Task: estimate the DD-RSH-CAM result for boron in an interstitial position in wurtzite zinc(II) oxide (remark: this charge state isn't settled).
Answer: distance between B and its nearest neighbor O in the +3 charge state 1.37 angstrom and distance between B and its nearest neighbor O in the +1 charge state 1.35 angstrom

Q: What does r²SCAN give for tungsten-site boron in WO3 (tungstic oxide) [P21/c] (remark: this charge state isn't settled)?
A: The distance between B and its nearest neighbor O in the +3 charge state is 1.36 angstrom, the off-center displacement of B (charge state +3) is 1.47 angstrom, the distance between B and its nearest neighbor O in the +2 charge state is 1.36 angstrom, the off-center displacement of B (charge state +2) is 1.42 angstrom, the distance between B and its nearest neighbor O in the -3 charge state is 1.37 angstrom and the off-center displacement of B (charge state -3) is 1.11 angstrom.

Task: estimate the r²SCAN result for oxygen-site boron in ZrO2 (zirconium oxide) [Pca21] (Wyckoff 4a site, coordinated by 4 Zr and 3 O, mean neighbour distance 2.35 Å).
Answer: distance between B and its nearest neighbor O in the +1 charge state 1.50 angstrom, off-center displacement of B (charge state +1) 1.10 angstrom, distance between B and its nearest neighbor Zr in the -3 charge state 2.12 angstrom and off-center displacement of B (charge state -3) 0.10 angstrom

Task: estimate the DD-RSH-CAM result for tellurium-site boron in α-tellurium dioxide (remark: this charge state isn't settled).
Answer: distance between B and its nearest neighbor O in the +1 charge state 1.32 angstrom, off-center displacement of B (charge state +1) 0.78 angstrom, distance between B and its nearest neighbor O in the -1 charge state 1.34 angstrom, off-center displacement of B (charge state -1) 1.34 angstrom, distance between B and its nearest neighbor O in the -3 charge state 1.36 angstrom and off-center displacement of B (charge state -3) 1.37 angstrom

Task: estimate the HSE06 result for boron in an interstitial position in monoclinic hafnium dioxide [P21/c].
Answer: distance between B and its nearest neighbor O in the +3 charge state 1.44 angstrom, distance between B and its nearest neighbor O in the +1 charge state 1.41 angstrom and distance between B and its nearest neighbor O in the -1 charge state 1.41 angstrom

Task: estimate the r²SCAN result for indium-site boron in bixbyite indium sesquioxide (substitutional on Wyckoff letter d (multiplicity 24), surrounded by 6 oxygen atoms averaging 2.19 Å away).
Answer: distance between B and its nearest neighbor O in the +1 charge state 1.41 angstrom, off-center displacement of B (charge state +1) 1.00 angstrom, distance between B and its nearest neighbor O in the 0 charge state 1.41 angstrom and off-center displacement of B (charge state 0) 1.04 angstrom

Task: estimate the DD-RSH-CAM result for B on O's site in anatase TiO2 [I41/amd] (remark: this charge state isn't settled).
Answer: distance between B and its nearest neighbor O in the +5 charge state 1.36 angstrom, off-center displacement of B (charge state +5) 2.31 angstrom, distance between B and its nearest neighbor O in the +4 charge state 1.36 angstrom and off-center displacement of B (charge state +4) 2.31 angstrom

Task: estimate the r²SCAN result for B on O's site in beta-Ga2O3 [C2/m] (on the 4i site with 3 Ga neighbours at a mean 1.91 Å) (remark: this charge state isn't settled).
Answer: distance between B and its nearest neighbor O in the +1 charge state 1.55 angstrom, off-center displacement of B (charge state +1) 1.68 angstrom, distance between B and its nearest neighbor O in the 0 charge state 1.55 angstrom, off-center displacement of B (charge state 0) 0.69 angstrom, distance between B and its nearest neighbor Ga in the -2 charge state 1.95 angstrom and off-center displacement of B (charge state -2) 0.40 angstrom

Task: estimate the r²SCAN result for silicon-site boron in sinoite (disilicon dinitride oxide).
Answer: distance between B and its nearest neighbor O in the 0 charge state 1.46 angstrom and off-center displacement of B (charge state 0) 0.10 angstrom

Q: What does DD-RSH-CAM give for hafnium-site boron in hafnon (hafnium orthosilicate)?
A: The distance between B and its nearest neighbor O in the +3 charge state is 1.37 angstrom, the off-center displacement of B (charge state +3) is 1.46 angstrom, the distance between B and its nearest neighbor O in the +2 charge state is 1.36 angstrom, the off-center displacement of B (charge state +2) is 1.49 angstrom, the distance between B and its nearest neighbor O in the +1 charge state is 1.37 angstrom and the off-center displacement of B (charge state +1) is 1.46 angstrom.

Q: What does r²SCAN give for oxygen-site boron in rock-salt magnesia?
A: The distance between B and its nearest neighbor O in the +5 charge state is 1.37 angstrom, the off-center displacement of B (charge state +5) is 2.10 angstrom, the distance between B and its nearest neighbor O in the +4 charge state is 1.43 angstrom, the off-center displacement of B (charge state +4) is 1.97 angstrom, the distance between B and its nearest neighbor O in the +3 charge state is 1.52 angstrom and the off-center displacement of B (charge state +3) is 1.83 angstrom.

Q: What does r²SCAN give for oxygen-site boron in ordered Hf0.5Zr0.5O2 [P-1] (ordered alloy, Wyckoff position 2i with 1 Hf, 2 Zr and 1 O neighbors at an average distance of 2.20 Å)?
A: The distance between B and its nearest neighbor O in the +5 charge state is 1.45 angstrom, the off-center displacement of B (charge state +5) is 2.04 angstrom, the distance between B and its nearest neighbor O in the +1 charge state is 1.53 angstrom, the off-center displacement of B (charge state +1) is 1.38 angstrom, the distance between B and its nearest neighbor O in the 0 charge state is 1.48 angstrom and the off-center displacement of B (charge state 0) is 1.18 angstrom.

Task: estimate the HSE06 result for boron in an interstitial position in B-tantalum(V) oxide (remark: this charge state isn't settled).
Answer: distance between B and its nearest neighbor O in the +3 charge state 1.38 angstrom and distance between B and its nearest neighbor O in the +2 charge state 1.37 angstrom

Task: estimate the HSE06 result for boron in an interstitial position in cuprite dicopper oxide (remark: this charge state isn't settled).
Answer: distance between B and its nearest neighbor O in the +1 charge state 1.26 angstrom, distance between B and its nearest neighbor O in the 0 charge state 1.31 angstrom and distance between B and its nearest neighbor O in the -1 charge state 1.37 angstrom

Q: What does DD-RSH-CAM give for aluminum-site boron in sapphire (aluminium oxide)?
A: The distance between B and its nearest neighbor O in the 0 charge state is 1.40 angstrom, the off-center displacement of B (charge state 0) is 0.84 angstrom, the distance between B and its nearest neighbor O in the -2 charge state is 1.59 angstrom and the off-center displacement of B (charge state -2) is 1.37 angstrom.

Task: estimate the r²SCAN result for boron in an interstitial position in rhombohedral barium titanium oxide [R3m].
Answer: distance between B and its nearest neighbor O in the +3 charge state 1.36 angstrom

Task: estimate the DD-RSH-CAM result for interstitial B in wurtzite BeO [P63mc].
Answer: distance between B and its nearest neighbor O in the +1 charge state 1.20 angstrom, distance between B and its nearest neighbor O in the 0 charge state 1.27 angstrom, distance between B and its nearest neighbor O in the -1 charge state 1.36 angstrom and distance between B and its nearest neighbor O in the -3 charge state 1.48 angstrom

Task: estimate the HSE06 result for oxygen-site boron in rutile stannic oxide [P42/mnm].
Answer: distance between B and its nearest neighbor O in the +5 charge state 1.48 angstrom, off-center displacement of B (charge state +5) 1.84 angstrom, distance between B and its nearest neighbor O in the +3 charge state 1.49 angstrom and off-center displacement of B (charge state +3) 2.99 angstrom

Q: What does r²SCAN give for indium-site boron in ZnInGaO4 (indium gallium zinc oxide) [R3m]?
A: The distance between B and its nearest neighbor O in the +2 charge state is 1.49 angstrom, the off-center displacement of B (charge state +2) is 0.71 angstrom, the distance between B and its nearest neighbor O in the 0 charge state is 1.42 angstrom and the off-center displacement of B (charge state 0) is 0.99 angstrom.

Q: What does r²SCAN give for boron in an interstitial position in rutile germanium oxide [P42/mnm]?
A: The distance between B and its nearest neighbor O in the +3 charge state is 1.49 angstrom and the distance between B and its nearest neighbor O in the +1 charge state is 1.46 angstrom.